Simulation summary

Calculations on electrons in the conduction band of BaCF2O3Zn [P63/m, hexagonal] with r2SCAN + spin-orbit coupling yield a thermoelectric power at 900 K and a carrier density of 1e+18 cm⁻³ of -567 μV K⁻¹, a thermoelectric power at 900 K and a carrier density of 1e+19 cm⁻³ of -371 μV K⁻¹, a thermoelectric power at 900 K and a carrier density of 1e+20 cm⁻³ of -189 μV K⁻¹ and a thermoelectric power at 900 K and a carrier density of 1e+21 cm⁻³ of -88 μV K⁻¹.